Calculated properties

Compound  Case  Theory  Remark  Result
F–Si(100)(2×1) with one Si–F bond per dimer atom  surface Si atom (bonded to F and 3 Si, and to N of the adsorbate; 1.2 Å below the adsorbate-free surface's top heavy atom) beside intact adsorbed Ti(NMe2)4, coverage 0.85 per nm²  HSE06 ΔSCF on r2SCAN+rVV10 geometries  its lab check passed, but had no case like this; partly dissociated, with a bond stretched by over 18%; at best metastable, as a reacted form is lower  binding energy Eb of the silicon 2p3/2 level with respect to the vacuum level of the surface without adsorbates (calibrated to one measured line) 106.94 eV; Si 2p3/2 CLS relative to the substrate component 1.22 eV
hydroxyl-covered monoclinic HfO2(001) with a bridging OH density of 7.6 × 10¹⁴ cm⁻²  Si atom (in Cl5Si2; bonded to 2 Cl and Si, and to 3 O of the surface) of the adsorbed product of the step O-H* + Si2Cl6 → O-Si(SiCl3)Cl2* + HCl (SiCl3 = trichlorosilyl), coverage 0.95 per nm²  r2SCAN ΔSCF on r2SCAN+rVV10 geometries  its lab check passed, but had no case like this; the product may have lower forms  binding energy Eb of the silicon 2p3/2 level with respect to the vacuum level of the surface without adsorbates (calibrated to one measured line) 107.20 eV
Si0.5Ge0.5(100) surface with OH bound to the Si atom and H to the Ge atom of each dimer, on alternating sides of the row  surface Si atom (bonded to O and Ge, and to F and Cl of the adsorbate; 0.5 Å above the adsorbate-free surface's top heavy atom) beside reacted ClF3 (split into Cl (on Si) and 3 × F (on Si)), coverage 0.82 per nm²  r2SCAN ΔSCF on r2SCAN+rVV10 geometries  one random arrangement of the alloy; other products may be lower  binding energy Eb of the silicon 2p3/2 level with respect to the vacuum level of the surface without adsorbates (calibrated to one measured line) 106.94 eV; Si 2p3/2 CLS relative to the substrate component 3.31 eV; Si 2p3/2 core-level shift excluding final-state screening, relative to the same line of the substrate 1.82 eV; ΔBE_final(Si 2p3/2) vs. substrate peak 1.49 eV
Mo(110) (clean surface)  Si atom (bonded to 3 O and C) of intact adsorbed Si(nPr)(OMe)3, coverage 0.65 per nm²  RPBE ΔSCF on r2SCAN+rVV10 geometries  its lab check passed, but had no case like this; at best metastable, as a reacted form is lower  Si 2p3/2 binding energy (referenced to the Fermi level, calibrated to one measured line) 103.14 eV
bare β-Si3N4 (0001) surface  surface Si atom (bonded to 3 N and H; 0.4 Å below the adsorbate-free surface's top heavy atom; one of 3 alike) beside intact adsorbed trisilylamine, coverage 0.67 per nm²  r2SCAN ΔSCF on r2SCAN+rVV10 geometries  its lab check passed, but had no case like this; the surface is metastable, as it has a lower form; at best metastable, as a reacted form is lower  binding energy Eb of the silicon 2p3/2 level with respect to the vacuum level of the surface without adsorbates (calibrated to one measured line) 106.97 eV; Si 2p3/2 CLS relative to the substrate component 0.16 eV; Si 2p3/2 core-level shift excluding final-state screening, relative to the same line of the substrate 0.30 eV; ΔBE_final(Si 2p3/2) vs. substrate peak -0.14 eV
trimethylsilylated α-cristobalite SiO2(101) (2.4 OSiMe3/nm², 2.4 OH/nm²)  surface Si atom (bonded to O and 2 C; 1.4 Å below the adsorbate-free surface's top heavy atom) beside reacted atomic H (turned into CH4 (with CH3 from the slab, with no bond to the surface)), coverage 0.61 per nm²  PBEsol ΔSCF on r2SCAN+rVV10 geometries  its lab check passed, but had no case like this; one of several forms of this termination; other products may be lower  binding energy Eb of the silicon 2p3/2 level with respect to the vacuum level of the surface without adsorbates (calibrated to one measured line) 106.06 eV; Si 2p3/2 CLS relative to the substrate component -1.52 eV
4H-SiC(000-1), with one H on each top C atom  surface Si atom (bonded to 3 C, and to O of the adsorbate; 0.5 Å below the adsorbate-free surface's top heavy atom) beside adsorbed atomic O, coverage 1.02 per nm²  r2SCAN ΔSCF on r2SCAN+rVV10 geometries  at best metastable, as a reacted form is lower; a bond of the surface opens  binding energy Eb of the silicon 2p3/2 level with respect to the vacuum level of the surface without adsorbates (calibrated to one measured line) 103.89 eV; Si 2p3/2 CLS relative to the substrate component 0.45 eV; Si 2p3/2 core-level shift excluding final-state screening, relative to the same line of the substrate 0.07 eV; ΔBE_final(Si 2p3/2) vs. substrate peak 0.38 eV
Ge(100)-(2×1), with one H on each dimer atom  Si atom (in C4H12NSi; bonded to 2 H and N, and to Ge of the surface) of the adsorbed product of the step Ge-H* + SiH2(NEt2)2 → Ge-SiH2(NEt2)* + HNEt2, coverage 0.78 per nm²  HSE06 ΔSCF on r2SCAN+rVV10 geometries  its lab check passed, but had no case like this; the product may have lower forms  binding energy Eb of the silicon 2p3/2 level with respect to the vacuum level of the surface without adsorbates (calibrated to one measured line) 104.95 eV
GaAs(110) fully covered with Ga-OH and As-H groups (one OH per top Ga, one H per top As)  Si atom (in Cl5Si2; bonded to 3 Cl and Si) of the adsorbed product of the step O-H* + Si2Cl6 → O-Si(SiCl3)Cl2* + HCl (SiCl3 = trichlorosilyl), coverage 0.74 per nm²  HSE06 ΔSCF on r2SCAN+rVV10 geometries  its lab check passed, but had no case like this; the surface is metastable, as it has a lower form; the product may have lower forms  binding energy Eb of the silicon 2p3/2 level with respect to the vacuum level of the surface without adsorbates (calibrated to one measured line) 108.07 eV
bare Ru(0001)  Si atom (bonded to 2 C and 2 Cl) of intact adsorbed SiMe2Cl2, coverage 0.99 per nm²  PBEsol ΔSCF on r2SCAN+rVV10 geometries  its lab check passed, but had no case like this; at best metastable, as a reacted form is lower  Si 2p3/2 binding energy (referenced to the Fermi level, calibrated to one measured line) 102.06 eV
Al(111) (clean surface)  Si atom (bonded to Cl and Si, and to Al of the surface) of intact adsorbed Si2Cl6, coverage 0.91 per nm²  r2SCAN ΔSCF on r2SCAN+rVV10 geometries  its lab check passed, but had no case like this; partly dissociated, with a bond stretched by over 18%; at best metastable, as a reacted form is lower  Si 2p3/2 binding energy (referenced to the Fermi level, calibrated to one measured line) 101.06 eV
hydroxylated wurtzite ZnO(0001), with 5.6 bridging OH per nm²  Si atom (bonded to 4 F, and to O of the surface) of intact adsorbed SiF4, coverage 0.92 per nm²  r2SCAN ΔSCF on r2SCAN+rVV10 geometries  its lab check passed, but had no case like this; the slab has an unscreened polarization field; the slab's own field lowers the top's lines by roughly 0.2 eV against the substrate's; a bond of the surface opens  binding energy Eb of the silicon 2p3/2 level with respect to the vacuum level of the surface without adsorbates (calibrated to one measured line) 107.26 eV
bare CoSi2(111), ending in a Si-Co-Si trilayer  surface Si atom (bonded to 3 Co and 3 Si, and to Br of the adsorbate; 0.1 Å below the adsorbate-free surface's top heavy atom; one of 2 alike) beside reacted SiBr4 (split into Br2Si (on Co and Si) and 2 × Br (on Co and Si)), coverage 0.91 per nm²  PBEsol ΔSCF on r2SCAN+rVV10 geometries  its lab check passed, but had no case like this; other products may be lower  Si 2p3/2 binding energy (referenced to the Fermi level, calibrated to one measured line) 99.57 eV; Si 2p3/2 CLS relative to the substrate component -0.01 eV
bare NiSi(010), in the setting Pnma, whose b is the shortest axis  surface Si atom (bonded to 4 Ni and Si, and to Ti and I of the adsorbate; level with the adsorbate-free surface's top heavy atom) beside intact adsorbed TiI4, coverage 0.89 per nm²  r2SCAN ΔSCF on r2SCAN+rVV10 geometries  its lab check passed, but had no case like this; the thin slab distorts; the surface is metastable, as it has a lower form; partly dissociated, with a bond stretched by over 18%; at best metastable, as a reacted form is lower  Si 2p3/2 binding energy (referenced to the Fermi level, calibrated to one measured line) 99.48 eV; Si 2p3/2 CLS relative to the substrate component -0.09 eV; Si 2p3/2 core-level shift excluding final-state screening, relative to the same line of the substrate -0.02 eV; ΔBE_final(Si 2p3/2) vs. substrate peak -0.07 eV
pristine (-111) facet of m-ZrO2  Si atom (bonded to 4 F, and to O of the surface) of intact adsorbed SiF4, coverage 0.75 per nm²  HSE06 ΔSCF on r2SCAN+rVV10 geometries  its lab check passed, but had no case like this; at best metastable, as a reacted form is lower  binding energy Eb of the silicon 2p3/2 level with respect to the vacuum level of the surface without adsorbates (calibrated to one measured line) 108.77 eV
Cu(100) (clean surface)  Si atom (in SiH2; bonded to 2 H, and to 4 Cu of the surface) of reacted SiH2I2 (split into SiH2 (on Cu) and 2 × I (on Cu)), coverage 0.99 per nm²  PBEsol ΔSCF on r2SCAN+rVV10 geometries  its lab check passed, but had no case like this; other products may be lower  Si 2p3/2 binding energy (referenced to the Fermi level, calibrated to one measured line) 99.24 eV
clean C54 TiSi2(001) surface  surface Si atom (bonded to Si and Ti, and to N and Co of the adsorbate; 0.3 Å above the adsorbate-free surface's top heavy atom) beside reacted Co(CO)3(NO) (split into C3CoO3 (on Si and Ti), N (on Si and Ti) and O (on Si and Ti)), coverage 0.64 per nm²  r2SCAN ΔSCF on r2SCAN+rVV10 geometries  its lab check passed, but had no case like this; the thin slab distorts; the surface is metastable, as it has a lower form; other products may be lower  Si 2p3/2 binding energy (referenced to the Fermi level, calibrated to one measured line) 100.14 eV; Si 2p3/2 CLS relative to the substrate component 1.17 eV; Si 2p3/2 core-level shift excluding final-state screening, relative to the same line of the substrate 1.08 eV; ΔBE_final(Si 2p3/2) vs. substrate peak 0.09 eV
bare TiN(100) surface  Si atom (in C4H13N2Si; bonded to H and 2 N, and to Ti of the surface) of the adsorbed product of the step SiH(NMe2)3 → SiH(NMe2)2* + NMe2*, coverage 0.86 per nm²  RPBE ΔSCF on r2SCAN+rVV10 geometries  its lab check passed, but had no case like this; the program warned about the relaxation's electronic state; the product may have lower forms; the hole is probably overscreened in this small cell  Si 2p3/2 binding energy (referenced to the Fermi level, calibrated to one measured line) 100.24 eV
fluorinated β-Ga2O3(010) with 2.9 terminal and 8.7 bridging F per nm²  Si atom (in C3H9Si; bonded to 3 C, and to F of the surface) of reacted SiMe3Cl (split into C3H9Si (on F) and Cl (on Ga)), coverage 0.73 per nm²  PBEsol ΔSCF on r2SCAN+rVV10 geometries  its lab check passed, but had no case like this; the surface is metastable, as it has a lower form; other products may be lower  binding energy Eb of the silicon 2p3/2 level with respect to the vacuum level of the surface without adsorbates (calibrated to one measured line) 107.40 eV